Relaxed structures from a DFT study of Sn on Cd's site at the Te core of the 30° Shockley partial in CdTe (F-43m)

They can include metastable forms and reference structures, such as a clean host or a free molecule. Learned potentials proposed many of the starting structures, and made any amorphous part.

The defect in the dipole's cell (Cd287SnTe288), relaxed in r2SCAN:
576
Lattice="24.8616 -22.7179 1.0841 23.4425 22.7179 -1.3517 0 0 18.5481" pbc="T T T"
Te 14.432 10.891 -0.659
Cd 33.184 11.856 -0.679
Te 30.524 10.871 -0.556
Te 19.818 7.054 -0.482
Te 27.891 7.077 -0.454
Cd 30.547 8.048 -0.531
Te 22.479 10.841 -0.488
Cd 17.121 11.796 -0.548
Cd 25.155 11.791 -0.494
Te 25.166 14.63 -0.472
Te 17.132 14.653 -0.549
Cd 19.826 15.572 -0.475
Cd 27.845 15.589 -0.523
Cd 27.957 4.247 -0.355
Cd 22.491 7.995 -0.446
Te 19.881 18.422 -0.395
Te 27.876 18.424 -0.431
Cd 22.579 19.38 -0.383
Te 30.873 -0.51 -0.127
Cd 17.344 0.375 -0.094
Cd 25.506 0.462 -0.132
Cd 33.483 0.515 -0.13
Te 20.345 -4.251 0.125
Te 28.418 -4.264 0.072
Cd 23.006 -3.317 0.063
Cd 31.096 -3.349 0.112
Te 33.912 -8.024 0.246
Te 36.619 -4.199 0.205
Te 17.761 -8.03 0.336
Cd 36.598 -7.085 0.327
Cd 14.992 -3.227 0.307
Cd 12.394 -7.031 0.583
Te 12.33 -4.228 0.622
Cd 39.33 -3.378 0.605
Te 9.738 -8.05 0.713
Cd 7.122 -3.365 0.797
Te 47.604 -0.494 0.836
Te 39.596 -0.499 0.905
Cd 44.958 0.474 0.906
Te 7.279 -0.52 1.003
Cd 4.653 0.477 1.085
Te 4.937 3.321 1.342
Cd 39.963 4.383 1.321
Cd 7.619 4.372 1.441
Te 39.937 7.184 1.401
Te 7.658 7.208 1.502
Cd 37.233 0.756 1.562
Te 37.263 3.51 1.634
Cd 10.392 8.02 1.585
Cd 34.545 8.124 1.62
Te 34.541 10.932 1.629
Te 13.177 3.216 1.685
Cd 13.078 11.814 1.655
Cd 15.827 4.197 1.828
Te 15.791 7.064 1.753
Te 31.909 7.108 1.784
Cd 18.468 7.991 1.834
Te 18.457 10.849 1.779
Te 26.507 10.858 1.824
Cd 21.138 11.784 1.83
Cd 29.176 11.824 1.764
Te 21.159 14.633 1.844
Te 29.18 14.652 1.792
Te 21.265 3.297 1.946
Cd 31.939 4.289 1.87
Te 23.863 7.074 1.879
Cd 26.53 8.023 1.861
Cd 23.843 15.584 1.852
Te 23.893 18.426 1.931
Cd 26.578 19.404 1.9
Cd 13.603 0.334 2.013
Te 29.314 3.288 1.97
Cd 23.929 4.234 1.975
Te 18.819 -0.48 2.215
Te 26.867 -0.494 2.194
Te 34.869 -0.5 2.2
Cd 21.466 0.464 2.163
Cd 29.515 0.463 2.176
Cd 24.43 -18.449 2.44
Te 24.375 -4.261 2.386
Te 32.491 -4.261 2.446
Cd 18.977 -3.301 2.438
Cd 27.042 -3.328 2.379
Te 21.736 -19.416 2.513
Te 24.487 -15.611 2.532
Cd 27.182 -14.674 2.508
Te 27.185 -11.827 2.533
Te 21.781 -8.028 2.542
Te 29.848 -8.03 2.505
Cd 24.455 -7.095 2.49
Cd 35.18 -3.369 2.488
Cd 19.185 -14.613 2.622
Te 35.254 -11.828 2.642
Cd 21.829 -10.855 2.572
Cd 29.865 -10.88 2.556
Cd 32.536 -7.124 2.559
Te 16.334 -4.271 2.588
Te 19.15 -11.796 2.662
Te 37.947 -8.03 2.663
Cd 16.41 -7.082 2.655
Cd 13.771 -10.831 2.83
Te 13.738 -8.019 2.877
Cd 40.646 -7.143 2.853
Te 40.699 -4.275 2.923
Cd 8.413 -7.095 3.04
Cd 43.415 -3.357 3.01
Cd 11.114 -3.267 3.014
Te 8.441 -4.277 3.112
Te 43.599 -0.507 3.214
Cd 40.989 0.524 3.227
Te 11.198 -0.463 3.333
Cd 8.608 0.575 3.279
Te 3.275 -0.473 3.381
Cd 0.628 0.485 3.436
Te 41.197 3.326 3.624
Te 8.966 3.37 3.728
Cd 38.598 8.128 3.731
Cd 11.735 4.203 3.911
Te 11.713 7.068 3.922
Te 35.917 7.203 3.923
Cd 35.865 4.41 3.965
Te 14.412 10.844 3.984
Cd 33.185 11.859 3.955
Cd 14.411 7.969 4.062
Cd 30.547 8.053 4.103
Te 30.524 10.877 4.076
Cd 17.097 11.772 4.092
Cd 25.163 11.803 4.146
Te 17.124 14.634 4.089
Cd 27.854 15.608 4.118
Te 17.239 3.29 4.18
Te 33.293 3.316 4.194
Te 19.832 7.077 4.166
Te 27.891 7.081 4.18
Cd 22.506 8.01 4.197
Te 22.487 10.854 4.152
Te 25.175 14.641 4.167
Cd 19.818 15.563 4.163
Te 19.877 18.415 4.242
Te 27.896 18.44 4.199
Te 25.304 3.294 4.304
Cd 19.903 4.23 4.263
Cd 27.955 4.25 4.279
Cd 22.575 19.376 4.257
Te 14.914 -0.495 4.5
Te 22.849 -0.483 4.491
Te 30.871 -0.51 4.51
Cd 25.5 0.464 4.495
Cd 33.482 0.512 4.508
Cd 17.539 0.474 4.574
Cd 28.445 -18.455 4.737
Te 28.415 -4.264 4.71
Cd 23.007 -3.313 4.695
Cd 31.093 -3.349 4.75
Te 25.737 -19.402 4.759
Cd 20.445 -18.43 4.839
Te 28.502 -15.606 4.835
Te 25.806 -8.041 4.813
Cd 28.481 -7.108 4.818
Te 20.348 -4.255 4.754
Te 36.616 -4.2 4.843
Te 20.48 -15.602 4.932
Cd 23.166 -14.651 4.855
Cd 31.182 -14.626 4.911
Te 23.158 -11.816 4.888
Te 31.21 -11.78 4.894
Cd 25.842 -10.882 4.852
Te 33.913 -8.03 4.889
Cd 20.426 -7.079 4.859
Cd 15.022 -3.279 4.926
Cd 17.806 -10.85 4.986
Cd 33.917 -10.9 4.962
Te 17.762 -8.034 4.968
Cd 36.596 -7.085 4.966
Te 15.124 -11.779 5.134
Cd 12.42 -7.084 5.229
Cd 39.327 -3.376 5.241
Te 9.745 -8.047 5.345
Te 12.39 -4.279 5.319
Cd 7.137 -3.295 5.436
Te 39.593 -0.498 5.537
Te 47.586 -0.496 5.478
Cd 44.943 0.475 5.547
Te 7.243 -0.46 5.554
Cd 4.61 0.5 5.716
Cd 12.508 0.308 5.836
Te 4.893 3.329 5.985
Cd 39.964 4.386 5.959
Te 39.935 7.188 6.039
Cd 7.617 4.254 6.061
Te 7.665 7.11 6.123
Cd 37.232 0.76 6.198
Te 13.046 3.171 6.219
Te 37.262 3.514 6.273
Cd 10.386 7.968 6.263
Cd 34.548 8.107 6.251
Te 34.55 10.913 6.251
Cd 13.064 11.797 6.289
Te 15.745 6.979 6.389
Te 31.907 7.104 6.416
Te 18.435 10.817 6.415
Cd 29.178 11.821 6.4
Te 29.179 14.647 6.428
Cd 15.752 4.082 6.464
Cd 31.937 4.285 6.504
Te 23.87 7.077 6.519
Cd 18.414 7.953 6.47
Cd 26.537 8.025 6.499
Te 26.508 10.858 6.462
Cd 21.116 11.765 6.466
Te 21.148 14.617 6.48
Cd 23.833 15.576 6.489
Cd 26.581 19.391 6.53
Te 21.284 3.298 6.596
Te 29.311 3.286 6.604
Cd 23.944 4.239 6.618
Te 23.891 18.418 6.567
Te 26.858 -0.493 6.827
Te 34.87 -0.5 6.838
Cd 21.52 0.467 6.812
Cd 29.508 0.46 6.812
Te 18.882 -0.478 6.89
Te 24.368 -4.26 7.022
Cd 27.036 -3.327 7.016
Cd 24.419 -18.446 7.083
Te 29.845 -8.024 7.148
Cd 24.449 -7.095 7.127
Te 32.49 -4.26 7.083
Cd 35.181 -3.37 7.127
Cd 18.987 -3.306 7.068
Te 21.727 -19.416 7.152
Te 24.478 -15.609 7.172
Cd 27.169 -14.667 7.156
Te 27.179 -11.821 7.175
Cd 21.826 -10.853 7.209
Cd 29.858 -10.872 7.211
Te 21.774 -8.025 7.181
Cd 32.533 -7.121 7.195
Te 16.351 -4.271 7.242
Cd 19.184 -14.61 7.26
Te 35.247 -11.873 7.287
Te 19.146 -11.793 7.302
Te 37.939 -8.046 7.298
Cd 16.421 -7.076 7.291
Cd 13.781 -10.849 7.471
Te 13.759 -8.04 7.53
Cd 40.637 -7.152 7.487
Te 40.689 -4.284 7.558
Cd 43.403 -3.362 7.642
Cd 11.078 -3.223 7.639
Cd 8.408 -7.093 7.668
Te 8.426 -4.28 7.738
Te 43.584 -0.512 7.85
Cd 8.652 0.428 7.85
Cd 40.977 0.523 7.864
Te 3.261 -0.485 8.012
Te 11.232 -0.496 8.147
Cd 0.618 0.478 8.075
Te 41.195 3.325 8.262
Te 8.94 3.271 8.366
Cd 38.596 8.127 8.373
Cd 11.708 4.031 8.557
Cd 35.864 4.413 8.606
Te 11.713 6.95 8.572
Te 35.913 7.207 8.566
Te 14.398 10.82 8.615
Cd 33.193 11.819 8.577
Cd 14.38 7.943 8.685
Cd 30.548 8.041 8.739
Te 30.524 10.863 8.709
Cd 17.082 11.756 8.724
Te 17.112 14.62 8.723
Te 17.202 3.234 8.811
Te 33.292 3.317 8.831
Te 19.814 7.056 8.792
Te 27.892 7.074 8.817
Cd 22.489 7.996 8.829
Te 22.476 10.841 8.785
Cd 25.153 11.792 8.781
Te 25.168 14.631 8.802
Cd 19.804 15.553 8.795
Cd 27.848 15.595 8.755
Te 27.894 18.426 8.835
Te 25.309 3.289 8.946
Cd 19.854 4.206 8.885
Cd 27.96 4.244 8.918
Te 19.861 18.406 8.874
Cd 22.556 19.37 8.885
Te 14.859 -0.549 8.972
Te 30.869 -0.509 9.145
Cd 25.511 0.46 9.142
Cd 33.48 0.514 9.143
Te 22.861 -0.486 9.152
Cd 17.445 0.377 9.217
Te 28.412 -4.26 9.346
Cd 23.006 -3.317 9.337
Te 25.721 -19.408 9.401
Cd 28.424 -18.456 9.394
Te 25.803 -8.041 9.45
Te 20.345 -4.25 9.402
Cd 31.091 -3.349 9.387
Cd 20.444 -18.431 9.481
Te 28.495 -15.61 9.475
Cd 23.163 -14.651 9.498
Cd 31.193 -14.68 9.525
Te 23.155 -11.817 9.525
Te 31.212 -11.822 9.522
Cd 25.838 -10.883 9.496
Te 33.909 -8.037 9.522
Cd 20.423 -7.075 9.503
Cd 28.476 -7.103 9.458
Te 36.616 -4.208 9.481
Te 20.478 -15.603 9.571
Cd 33.907 -10.904 9.589
Cd 17.802 -10.844 9.628
Te 17.757 -8.028 9.616
Cd 36.595 -7.095 9.603
Cd 15.038 -3.246 9.602
Te 15.123 -11.78 9.785
Te 9.762 -8.092 9.942
Cd 12.423 -7.082 9.869
Te 12.398 -4.288 9.936
Cd 39.326 -3.381 9.88
Cd 7.135 -3.304 10.077
Te 7.222 -0.475 10.146
Te 47.565 -0.503 10.11
Te 39.595 -0.502 10.18
Cd 44.928 0.475 10.181
Cd 4.593 0.472 10.354
Te 4.887 3.305 10.625
Cd 39.961 4.382 10.597
Cd 7.613 4.219 10.688
Te 39.934 7.184 10.679
Cd 37.233 0.755 10.838
Te 7.665 7.081 10.753
Te 13.119 3.178 10.925
Te 37.26 3.51 10.911
Cd 10.376 7.973 10.853
Cd 34.546 8.118 10.895
Te 34.54 10.925 10.903
Cd 13.066 11.785 10.925
Te 15.76 7.038 11.022
Cd 29.172 11.798 11.032
Cd 15.774 4.172 11.076
Cd 31.94 4.287 11.144
Te 31.908 7.105 11.056
Cd 18.439 7.973 11.102
Cd 26.528 8.01 11.132
Te 18.436 10.831 11.05
Te 26.5 10.843 11.095
Cd 21.117 11.768 11.099
Te 21.139 14.617 11.113
Te 29.176 14.623 11.059
Cd 23.823 15.57 11.118
Cd 26.554 19.387 11.144
Te 21.267 3.293 11.219
Te 29.314 3.286 11.245
Cd 23.931 4.229 11.249
Te 23.86 7.067 11.151
Te 23.866 18.41 11.194
Cd 13.615 0.308 11.285
Te 18.856 -0.487 11.538
Te 26.867 -0.493 11.473
Te 34.867 -0.502 11.473
Cd 21.497 0.465 11.457
Cd 29.515 0.462 11.452
Cd 24.425 -18.448 11.735
Te 24.373 -4.261 11.662
Te 32.488 -4.265 11.718
Cd 18.994 -3.31 11.728
Cd 27.04 -3.326 11.656
Te 21.73 -19.417 11.793
Te 24.48 -15.611 11.812
Cd 27.175 -14.679 11.806
Te 27.18 -11.831 11.814
Cd 21.825 -10.856 11.848
Cd 29.862 -10.887 11.832
Te 21.777 -8.029 11.818
Te 29.845 -8.036 11.778
Cd 24.45 -7.096 11.766
Cd 32.532 -7.127 11.831
Cd 35.177 -3.371 11.761
Cd 19.182 -14.613 11.898
Te 35.244 -11.873 11.911
Te 19.146 -11.795 11.939
Te 37.94 -8.055 11.935
Cd 16.411 -7.084 11.944
Te 16.351 -4.274 11.901
Cd 13.772 -10.84 12.117
Cd 40.637 -7.158 12.125
Te 13.743 -8.029 12.186
Te 40.692 -4.288 12.196
Cd 8.429 -7.188 12.266
Te 8.484 -4.382 12.302
Cd 43.408 -3.365 12.284
Cd 11.132 -3.288 12.29
Te 43.594 -0.515 12.498
Cd 8.557 0.479 12.458
Cd 40.985 0.519 12.506
Te 3.217 -0.496 12.636
Te 11.182 -0.482 12.574
Cd 0.587 0.483 12.705
Te 41.194 3.322 12.899
Te 8.951 3.278 13.02
Cd 38.595 8.126 13.01
Cd 11.711 4.163 13.176
Cd 35.863 4.414 13.243
Te 11.702 7.035 13.195
Te 35.912 7.207 13.206
Cd 33.186 11.848 13.233
Cd 14.397 7.951 13.339
Te 14.405 10.829 13.258
Te 30.523 10.868 13.35
Te 17.215 3.281 13.43
Te 19.816 7.061 13.43
Cd 30.546 8.046 13.377
Te 22.463 10.829 13.421
Cd 17.089 11.762 13.367
Cd 25.14 11.759 13.417
Te 17.118 14.625 13.362
Te 25.127 14.593 13.435
Cd 27.807 15.513 13.386
Cd 19.811 15.556 13.437
Te 33.292 3.317 13.47
Cd 19.883 4.214 13.526
Te 27.89 7.075 13.454
Cd 22.491 7.988 13.467
Te 27.782 18.336 13.458
Te 19.873 18.408 13.516
Cd 22.572 19.369 13.529
Te 25.303 3.291 13.58
Cd 27.955 4.246 13.554
Te 14.863 -0.48 13.82
Te 22.857 -0.486 13.788
Te 30.872 -0.51 13.785
Cd 25.507 0.463 13.779
Cd 33.483 0.513 13.782
Cd 17.499 0.468 13.856
Te 25.745 -19.408 14.044
Te 20.358 -4.261 14.045
Te 28.415 -4.264 13.983
Cd 23.015 -3.316 13.976
Cd 31.093 -3.349 14.022
Cd 28.472 -18.488 14.066
Cd 20.442 -18.432 14.118
Te 28.508 -15.633 14.118
Cd 23.163 -14.652 14.137
Cd 31.198 -14.674 14.147
Cd 25.839 -10.882 14.129
Te 25.805 -8.042 14.087
Cd 20.428 -7.085 14.141
Cd 28.48 -7.108 14.089
Te 36.615 -4.205 14.114
Te 20.478 -15.604 14.208
Te 23.156 -11.818 14.163
Te 31.214 -11.819 14.15
Cd 33.913 -10.912 14.225
Te 33.911 -8.042 14.156
Cd 36.593 -7.091 14.234
Cd 15.001 -3.265 14.214
Cd 17.803 -10.852 14.266
Te 17.763 -8.036 14.256
Te 15.122 -11.782 14.422
Cd 12.402 -7.061 14.519
Cd 39.326 -3.381 14.514
Te 7.143 -0.802 14.544
Te 9.738 -8.059 14.619
Te 12.363 -4.251 14.637
Cd 7.037 -3.592 14.575
Te 39.593 -0.502 14.816
Te 47.59 -0.504 14.768
Cd 44.949 0.471 14.828
Cd 4.665 0.42 14.93
Cd 12.41 0.347 15.106
Cd 39.962 4.383 15.234
Te 4.984 3.258 15.272
Te 39.936 7.184 15.315
Cd 7.704 4.267 15.388
Te 7.678 7.126 15.385
Cd 37.233 0.759 15.475
Te 13.05 3.191 15.502
Te 37.261 3.513 15.549
Cd 10.396 7.987 15.527
Cd 34.544 8.121 15.533
Te 34.54 10.929 15.544
Cd 13.069 11.811 15.557
Cd 15.761 4.088 15.724
Te 15.754 6.986 15.662
Te 31.906 7.107 15.694
Cd 18.424 7.954 15.74
Te 18.439 10.818 15.688
Te 26.5 10.844 15.735
Cd 21.119 11.765 15.74
Cd 29.172 11.799 15.677
Te 29.167 14.624 15.702
Cd 31.937 4.288 15.78
Te 23.863 7.068 15.791
Cd 26.531 8.011 15.773
Te 21.147 14.617 15.754
Cd 23.832 15.575 15.763
Te 23.891 18.418 15.841
Cd 26.582 19.397 15.807
Te 21.271 3.293 15.862
Te 29.312 3.287 15.881
Cd 23.934 4.23 15.89
Te 26.865 -0.494 16.109
Te 34.87 -0.5 16.111
Cd 21.494 0.463 16.093
Cd 29.513 0.462 16.089
Te 18.852 -0.481 16.171
Te 24.376 -4.261 16.302
Cd 18.979 -3.308 16.346
Cd 27.043 -3.328 16.293
Te 21.732 -19.419 16.426
Cd 24.424 -18.451 16.361
Te 24.484 -15.613 16.447
Cd 27.178 -14.673 16.431
Te 27.183 -11.827 16.446
Te 29.848 -8.032 16.412
Cd 24.454 -7.096 16.403
Te 32.491 -4.262 16.354
Cd 35.182 -3.37 16.398
Cd 19.184 -14.614 16.536
Cd 21.827 -10.856 16.486
Cd 29.864 -10.882 16.462
Te 21.781 -8.029 16.459
Cd 32.535 -7.123 16.462
Te 16.338 -4.265 16.522
Te 35.252 -11.855 16.556
Te 19.149 -11.797 16.577
Te 37.943 -8.034 16.569
Cd 16.411 -7.071 16.57
Cd 13.772 -10.836 16.751
Te 13.746 -8.026 16.815
Cd 40.642 -7.146 16.76
Te 40.696 -4.279 16.832
Cd 43.412 -3.361 16.919
Cd 10.953 -3.151 16.897
Cd 8.401 -7.127 16.952
Te 8.354 -4.316 16.978
Sn 8.267 0.717 16.994
Te 43.593 -0.512 17.133
Cd 40.984 0.521 17.14
Te 3.319 -0.483 17.283
Cd 0.666 0.473 17.344
Te 10.936 -0.384 17.366
Te 41.197 3.323 17.535
Cd 38.596 8.127 17.645
Te 9.132 3.603 17.757
Te 35.912 7.21 17.841
Cd 11.893 4.216 17.874
Cd 35.862 4.416 17.879
Te 11.789 7.097 17.85
Cd 14.461 8.032 17.963
Te 17.195 3.239 18.081
Te 33.292 3.318 18.106
Te 14.735 -0.535 18.197
Te 25.305 3.291 18.219
Cd 19.853 4.2 18.158
Te 22.855 -0.486 18.422
Cd 28.468 -18.487 18.641
Te 25.752 -19.411 18.667
Te 28.512 -15.631 18.739
Te 25.809 -8.041 18.723
Cd 28.485 -7.108 18.726
Cd 20.445 -18.433 18.753
Te 20.482 -15.605 18.844
Cd 23.166 -14.652 18.77
Cd 31.194 -14.654 18.777
Te 23.16 -11.818 18.799
Te 31.214 -11.8 18.786
Cd 25.843 -10.881 18.764
Cd 20.426 -7.075 18.776
Cd 33.911 -10.89 18.86
Cd 17.805 -10.847 18.9
Te 15.125 -11.78 19.054
